Simulation summary

crystal & space group & theory & remark & maximum zone-center phonon frequency (no LO-TO splitting) [cm^-1] \\
\hline
Zn2HgTe3 & I212121 & MACE-MPA-0 (machine-learned potential) & without LO-TO splitting & 171 \\